Computed values

Crystal  Case  Functional  Remark  Result
β-Si3N4(10-10) with a mixed termination of 4.5 NH2 nm⁻² and 4.5 NH nm⁻²  etch step (*N)2Si(OH)2 + H2O(g) → (*N)Si(OH)3 + *NH (H2O breaking the Si-N back bond; once the site has reacted with 1 H2O), 1.32 nm² slab model  RPBE//r2SCAN+rVV10  not checked against measurements  ΔE_ads prior to reaction (< 0 when bound) -0.26 eV; ΔE (separated reactants → product) 0.24 eV; E(product) − E(separated reactants) at the best site found -0.02 eV
OH-terminated α-cristobalite SiO2(101) with 4.9 OH nm⁻² as single silanols  reaction O-Al(iBu)2* + H2O → O-Al(iBu)(OH)* + isobutane (co-reactant's ligand exchange; following O-H* + Al(iBu)3 → O-Al(iBu)2* + isobutane; the grafted Al is bonded to one O and one OH of the surface), lateral cell size 1.63 nm²  r2SCAN+rVV10  not checked against measurements; includes a rearrangement of the surface  ΔE_ads of the pre-reaction complex (negative when bound) -0.97 eV
Ge(111) with one H bonded to every outermost Ge atom  etch step (*Ge)2GeI2 + I(g) → (*Ge)GeI3 + *Ge• (I• breaking the Ge-Ge back bond; once the site has reacted with 1 HI), A = 1.25 nm² per surface cell  HSE06-D3(BJ)//r2SCAN+rVV10 with a ωB97M-V cluster correction  not checked against measurements; without the halogen atom's spin-orbit coupling  ΔE_ads before reaction (negative if bound) -0.55 eV
hydrogen-terminated silicon (110) with one Si-H bond per top-layer atom  etch step (*Si)(*SiH)2Si(OH) + HF(g) → (*SiH)2SiF(OH) + *SiH (HF breaking the Si-Si back bond), 1.25 nm² slab model  r2SCAN+rVV10  not checked against measurements  ΔE_ads prior to reaction (< 0 when bound) -0.45 eV; ΔE (separated reactants → product) -0.96 eV